Simulation summary

manganese nickel nitride antiperovskite
functional: r2SCAN
bulk modulus: 137 GPa